{"compound": "C16H22Se8", "space_group": "P-1, triclinic", "method": "rVV10", "density [g/cm³]": 2.369, "mean distance to the nearest neighbour [Å]": 1.276, "lattice constant a [Å]": 7.811, "lattice constant b [Å]": 8.319, "lattice constant c [Å]": 10.18, "mean distance from the Se site to its first shell of neighbours [Å]": 1.907}
{"compound": "HT-TiPtGe", "space_group": "Pnma, orthorhombic", "method": "r2SCAN meta-GGA", "volume [Å³ per atom]": 16}
{"compound": "TaTi2O6", "space_group": "P312", "method": "DFT-LDA", "computed band gap [eV]": 0.0}
{"compound": "Cr3W3Ge2", "space_group": "R32, rhombohedral", "system": "at the lattice parameters of V3Cr3Ge2", "method": "r2SCAN meta-GGA", "density of states within about 0.2 eV of the Fermi level [states/eV per atom]": 0.532}
{"compound": "Mn2Ni3Au3", "space_group": "Pmmm, orthorhombic", "method": "HSE06 hybrid DFT", "computed band gap [eV]": 0.0}
{"compound": "Co4Al3", "space_group": "I4/mmm, tetragonal", "method": "HLE17", "density of states within about 0.2 eV of the Fermi level [states/eV per atom]": 0.618, "spin polarisation near the Fermi level [%]": -45.74, "largest spin moment on one atom [μB]": 1.367}
{"compound": "GeZrO3", "space_group": "R3m, rhombohedral", "method": "HSE06 hybrid DFT", "elastic constant C33 [GPa]": 115.5, "elastic constant C44 [GPa]": 36.91, "Poisson's ratio (Hill average)": 0.337, "longitudinal speed of sound in a polycrystal [km/s]": 6.037, "transverse speed of sound in a polycrystal [km/s]": 2.997, "elastic Debye temperature [K]": 412.4}
{"compound": "Mn5Fe2Co7", "space_group": "P4/mmm, tetragonal", "method": "DFT (PBEsol)", "remark": "without LO-TO splitting", "highest zone-center phonon [cm⁻¹]": 316}
{"compound": "TaNiGe", "space_group": "Imm2", "method": "HSE06 hybrid DFT", "computed band gap [eV]": 0.0}
{"compound": "Co2S", "space_group": "Cmcm, orthorhombic", "system": "4 GPa", "method": "rev-vdW-DF2", "density of states within about 0.2 eV of the Fermi level [states/eV per atom]": 1.000}
{"compound": "HfTiO4", "space_group": "Cmmm, orthorhombic", "method": "BEEF-vdW", "computed smallest direct gap [eV]": 2.134}
{"compound": "LaB4C4", "space_group": "P-6m2, hexagonal", "system": "-1.2% equibiaxial strain in (0001)", "method": "DFT-LDA", "density of states within about 0.2 eV of the Fermi level [states/eV per atom]": 0.370, "energy relative to the unstrained cell [meV/atom]": 6.875, "mean in-plane stress, positive in tension [GPa]": -7.228}
{"compound": "Sr3Ca3Sn10", "space_group": "C2, monoclinic", "method": "r2SCAN+SOC", "density of states within about 0.4 eV of the Fermi level [states/eV per atom]": 0.373}
{"compound": "Ag8Zr", "space_group": "I4/mmm, tetragonal", "method": "SevenNet-l3i5 (machine-learned potential)", "shear modulus (Hill average) [GPa]": 24.28, "Young's modulus (Hill average) [GPa]": 66.86, "elastic constant C11 [GPa]": 126.2, "elastic constant C12 [GPa]": 62.28, "elastic constant C13 [GPa]": 82.22, "elastic constant C33 [GPa]": 110.3}
{"compound": "Ni4CuAgIn6", "space_group": "P2/m, monoclinic", "system": "uniaxial strain ε = +1.6% along [100]", "method": "r2SCAN meta-GGA", "lattice constant a [Å]": 5.342, "lattice constant b [Å]": 8.841, "lattice constant c [Å]": 5.327, "density [g/cm³]": 8.299, "mean distance to the nearest neighbour [Å]": 2.650, "shortest distance from In to its first shell of neighbours [Å]": 2.633}
{"compound": "AgCd2AlSe4", "space_group": "Cm", "method": "HSE06 hybrid DFT", "formation energy [eV per atom]": -0.7}
{"compound": "PtBi2SnO6", "space_group": "R3, rhombohedral", "system": "at the lattice parameters of PtIn2SnO6", "method": "HSE06 hybrid DFT", "density of states within about 0.2 eV of the Fermi level [states/eV per atom]": 0.309}
{"compound": "GeSi5C6", "space_group": "P-4m2, tetragonal", "system": "at the lattice parameters of SnSi5C6", "method": "PET-MAD-S 1.6 (machine-learned potential)", "shear modulus (Hill average) [GPa]": 162.0, "Young's modulus (Hill average) [GPa]": 366.5, "elastic constant C11 [GPa]": 410.9, "elastic constant C12 [GPa]": -0.70, "elastic constant C13 [GPa]": 87.50, "elastic constant C33 [GPa]": 318.9}
{"compound": "BaTl2O4", "space_group": "Cmcm, orthorhombic", "system": "uniaxial strain ε = +1.5% along [001]", "method": "DFT (PBEsol)", "volume [Å³ per atom]": 16}
{"compound": "Hf3Ta2N5", "space_group": "C2/m, monoclinic", "system": "+3.6% biaxial (001) strain at constant perpendicular cell length", "method": "PET-MAD-S 1.6 (machine-learned potential)", "energy relative to the unstrained cell [meV/atom]": 49.38, "mean in-plane stress, positive in tension [GPa]": 17.96}
{"compound": "C5H6O2", "space_group": "P21/c, monoclinic", "system": "1.5 GPa", "method": "r2SCAN meta-GGA", "computed smallest direct gap [eV]": 2.982}
{"compound": "IrPd4Zn5", "space_group": "P4/mmm", "method": "DFT (PBEsol)", "volume [Å³ per atom]": 14}
{"compound": "BeFe2Si", "space_group": "P4/mmm, tetragonal", "method": "DFT-LDA", "density of states within about 0.2 eV of the Fermi level [states/eV per atom]": 1.012, "mean Fermi velocity [10⁵ m/s]": 3.088, "spin polarisation near the Fermi level [%]": -23.72, "largest spin moment on one atom [μB]": 0.422}
{"compound": "Mo3Ru3Ga2", "space_group": "R3m, rhombohedral", "system": "+3% biaxial (0001) strain at constant perpendicular cell length", "method": "mBEEF", "density of states within about 0.2 eV of the Fermi level [states/eV per atom]": 0.288}